DFT results

Formula  System  Theory  Remark  Quadrupole coupling C_Q of ¹¹⁵In [MHz]
In-Ga-Zn oxide (amorphous, 3:1:1 metal atomic ratio)  In atom (bonded to 6 O; 3.84 Å from the defect) at interstitial H (charge -1; as H on metal; nearest metals Zn at 1.6 Å, Zn at 1.7 Å, In at 2.6 Å, In at 2.7 Å and In at 3.5 Å)  HSE06 on r2SCAN geometries  such values missed their lab check, which had only other elements; a learned potential made the glass; usually not the lowest form at this charge; includes a lasting rearrangement of the glass  180
amorphous InGaZnO4 of low density (5.24 g/cm³)  In atom (bonded to 5 O; 3.33 Å from the defect) at interstitial H (charge -1; as H on metal; nearest metals Zn at 1.8 Å, In at 1.9 Å, Zn at 2.7 Å, Ga at 2.7 Å and In at 2.8 Å)  LAK on r2SCAN geometries  such values missed their lab check, which had only other elements; a learned potential made the glass; usually not the lowest form at this charge; includes a lasting rearrangement of the glass  -230